According to HSE06, AgTlGeCl6 (space group P312) has an elastic Debye temperature of 118.3 K.